DFT results

compound; case; theory; remark; result
(2×1)-reconstructed Si(100) surface with one Si–OH and one Si–H per dimer, all Si–OH on the same side of the row; "N atom (in C11H24N3Zr; bonded to 2 C and Zr; accepting an H bond from O; one of 2 alike) of reacted ZrCp(NMe2)3 (turned into C11H24N3Zr (with H from the slab, on O)), adsorption density 0.85 nm⁻²"; HSE06 ΔSCF on r²SCAN+rVV10 geometries; "not checked against measurements; other products may be lower"; N 1s core-level shift (CLS) referenced to N with 2 C and one Zr as bonded neighbors in an isolated ZrCp(NMe2)3 molecule -0.75 eV
reaction CCHCHC(O)CHC* + O* → CCHC(O)CHCC* + OH* on the Mo(110) surface; -; r²SCAN+rVV10//rev-vdW-DF2; the same calculation in rev-vdW-DF2 missed its lab check; activation energy relative to the separately adsorbed reactants 2.06 eV
[AuCl3(H2O)] = [AuCl3(OH)]⁻ + H⁺ in aqueous solution; -; ωB97M-V/C-PCM//B3LYP-D4 with no outer waters and a literature proton hydration energy; the same calculation in ωB97M-V/SMD missed its lab check; acid ionization constant (pK_a) at 25 °C -6.5
β-Si3N4; Pt interstitial (Pt_i), charge +1, spin 1/2, about Ci symmetry, nucleus: Si with 4 N at 1.73 to 1.74 Å, 5.65 Å from the atom with the most spin, mean of 2 alike; r²SCAN on HSE06 geometries; -; site spin magnetisation (Voronoi-cell integration) 0.000 electrons